formula & symmetry & system & method & remark & energy change ΔE on forming the pair from isolated defects [eV] \\
\hline
GaSi5N8 & Pm & two dopants in close proximity & DFT (r2SCAN) & doubtful: it includes the strain energy of another functional's geometry & 0.607 \\
Ga3Al9O16N2 & P1 & middle pair & r2SCAN+D3(BJ) & doubtful: it includes the strain energy of another functional's geometry & 0.179 \\
Y6Sc6In3Si2N13 & Cm & two dopants in close proximity & DFT (LDA) & doubtful: it includes the strain energy of another functional's geometry & -3.338 \\
Nb2Sn2S5ClSe2 & Cm & two dopants in close proximity & PET-MAD-S 1.6 (machine-learned potential) & doubtful: it includes the strain energy of another functional's geometry & 0.404 \\